Within DFT (r2SCAN), an O atom (neighbours Ga at 1.87 Å (which has 4 O), Ga at 1.90 Å (4 O), Ga at 1.91 Å (4 O); 2.51 Å from the defect) at an O vacancy (charge 0; the missing O was bonded to 2 Ga and 1 Zn; nearest metals Ga at 1.6 Å, Zn at 1.8 Å, Ga at 2.3 Å, Ga at 2.5 Å and Zn at 3.4 Å) in gallium zinc oxide (amorphous, 2 Ga per 1 Zn) (remark: not checked against measurements; a learned potential made the glass; with the core hole its sign may differ) is found to have an O 1s binding energy shift in the initial-state approximation, relative to the O mean in the pristine film of 0.94 eV and an initial-state ΔBE(O 1s) vs. the same atom without the defect of 0.90 eV. Within optB88-vdW//rev-vdW-DF2, CH2CH2OH on Cl-precovered Ir(111) (7.8 Cl/nm²) (slab area 1.03 × 10⁻¹⁴ cm² per cell) (remark: the same calculation in rev-vdW-DF2 missed its lab check on clean surfaces; the layer rearranges into a higher form than its reference, and a lower one may exist; the search may have missed a lower arrangement of the layer) is found to have a formation energy (gas-phase references: CH4, H2O, H2) of 1.97 eV and a ΔΔE_ads vs. clean surface (positive = weaker binding) of 0.84 eV. Within PBE0-D3(BJ)//ωB97X-D3(BJ), the gas-phase dissociative ionization e⁻ + AsH(NEtMe)2 → As(NEtMe)2⁺ + H + 2 e⁻ (remark: not checked against measurements) is found to have an E_th (thermochemical, 0 K) of 8.46 eV. The band of the antisymmetric N-H stretch of NH2 bonded to Si (4 modes per cell) at the reacting site before the step N-H* + MoO2Cl2 → N-MoO2Cl* + HCl on (2×1)-reconstructed Si(100) surface with each dimer capped by one NH2 and one H and all NH2 on the same side of the row (computational cell 1.2 nm² in area) was studied in DFT (PBEsol) (remark: not checked against measurements), where its surface-normal component of the infrared intensity per cell equals 3.2 km/mol. The reaction O-H* + NbF5 → O-NbF4* + HF (first ligand exchange) on α-Al2O3(0001) hydroxylated to 15.3 bridging OH/nm² (simulation box cross-sectional area: 1.37 nm2) was studied in r2SCAN+rVV10, where its zero-point correction to E_TS − E(separated reactants) equals -0.03 eV and its reaction zero-point energy change ΔZPE (infinitely separated reactants to infinitely separated products) equals -0.06 eV. Within r2SCAN+rVV10, the reaction AsH3(g) + Cl* → AsH2* + HCl(g) (exchange with a surface group; the molecule's H atom bonds to the surface group's Cl atom, and the rest of the molecule stays on the surface) at a surface In atom on otherwise clean InP(111)A-(2×2) (neighbouring P site occupied by H, cell area 1.80 nm²) (remark: not checked against measurements) is found to have a binding energy before reaction (negative if bound) of -0.56 eV, an energy of reaction between isolated reactants and isolated products of 0.95 eV, a reaction energy ΔE, separated reactants → adsorbed products (before desorption) of 0.46 eV and a ΔE_des of the gaseous product of 0.50 eV. Within optB86b-vdW, a parallel WS2 bilayer whose stacking order changes from AbA BcB to AbA CaC as one layer slides over the other (1 GPa out-of-plane compression, bottom-to-top site notation, anions capitalized) (remark: not checked against measurements; this method probably binds layers somewhat too strongly) is found to have a sliding energy barrier of 20.45 meV per unit cell and a lateral sliding barrier divided by the in-plane cell area of 2.352 meV/Å^2. Within r2SCAN on HSE06 geometries, S replacing O (S_O) in monoclinic zirconium(IV) oxide (charge -1, spin 1/2, on the O site with 3 Zr at a mean 2.09 Å, about C1 symmetry, nucleus: O with 4 Zr at 2.15 to 2.28 Å, 2.15 Å from the atom with the most spin) (remark: in a test radical the isotropic part was over 25% off the all-electron value) is found to have a Fermi contact hyperfine coupling a_iso of ¹⁷O of -2.30 MHz and an axial component of the ¹⁷O hyperfine tensor, (A∥ − A_iso)/2 of -5.40 MHz. A F–vacancy defect pair (F_O–Va_O) in α-quartz germanium(IV) oxide [P3121] (charge 0, spin 1/2, about C1 symmetry, nucleus: F with 1 Ge at 1.73 Å, part of the defect, 3.17 Å from the atom with the most spin) was studied in hybrid DFT (HSE06) (remark: this charge is never the stable one; in a test radical the isotropic part was over 25% off the all-electron value), where its ¹⁹F principal hyperfine coupling constant (smallest in magnitude) equals 15.8 MHz, its ¹⁹F principal hyperfine coupling constant (intermediate in magnitude) equals 17.7 MHz, its largest-magnitude principal value of the ¹⁹F hyperfine tensor equals 30.1 MHz and its core-polarization contribution to the isotropic ¹⁹F hyperfine constant equals -0.85 MHz. A surface N atom (bonded to 2 Si, and to Ru of the adsorbate; 0.2 Å below the adsorbate-free surface's top heavy atom) beside intact adsorbed Ru(EtCp)2 on pristine β-Si3N4(0001) (at a coverage of 0.67/nm²) was studied in r2SCAN ΔSCF on r2SCAN+rVV10 geometries (remark: its lab check passed, but had no case like this; the surface is metastable, as it has a lower form; partly dissociated, with a bond stretched by over 18%), where its N 1s binding energy (referenced to the vacuum level of the adsorbate-free surface, calibrated to one measured line) equals 402.61 eV, its XPS chemical shift of N 1s from the substrate component equals -0.02 eV, its N 1s initial-state shift vs. the substrate line equals 0.51 eV and its screening component of the substrate-referenced nitrogen 1s binding-energy shift equals -0.53 eV. Interstitial K (K_i) in ferroelectric lithium metaniobate was studied in DD-RSH-CAM (remark: a lower state may be missing; the guest may have taken a host atom's site; this method missed its lab check on levels), where its photoluminescence linewidth at 300 K for recombination of a valence-band hole with the defect in charge state 0 equals 0.45 eV. Within r2SCAN on r2SCAN+rVV10 geometries, a surface W atom (bonded to H, O and 10 W; 1.2 Å below the adsorbate-free surface's top heavy atom; one of 2 alike) beside the adsorbed product of the step H2 → H* + H* (H2 dissociates at a bond to H) on W(110) surface with a 1/2 ML (2×1) oxygen overlayer in threefold sites (at a coverage of 0.88/nm²) (remark: the product may have lower forms) is found to have a Bader charge on W in the ground state of 0.55 e and a Bader charge of W with the core hole (hole charge included) of -0.01 e. a single O vacancy near where HfO2 meets the In-terminated (001) face of InP (3.3 Å into the amorphous HfO2 from interface 1, the upper cation-terminated (001) face of InP against HfO2, at a site bonded to 4 Hf) was studied in TASK (remark: one site in one model; shallow levels aren't counted; a lower structure may be missing), where its equilibrium defect charge state across the full band gap of InP equals 2 e. A Zn atom (bonded to 4 O at 1.91 to 2.30 Å) in indium zinc oxide (amorphous, 1 In per 1 Zn) (non-defective cell, melt-quench realization 5) was studied in HSE06 on r2SCAN geometries (remark: such values missed their lab check; a learned potential made the glass), where its C_Q(⁶⁷Zn) equals 37.0 MHz. The band of the antisymmetric W-F stretch of F bonded to Ru and W (one mode per cell) at the reacting site after the step WF6 → WF5* + F* on Ru(0001), with a quarter layer of O in hcp hollows (2×2) (computational cell 1.0 nm² in area) was studied in rev-vdW-DF2 (remark: not checked against measurements; the product may have lower forms), where its surface-normal component of the infrared intensity per cell equals 1.2 km/mol. Within DD-RSH-CAM, interstitial Mo in Al7BN8 [Cm] (an ordered alloy) (remark: a lower state may be missing; the carriers may be the host's own; a charge may not be stable; a further charge may be stable; this method missed its lab check) is found to have a q_min (lowest stable charge state) of -3 e.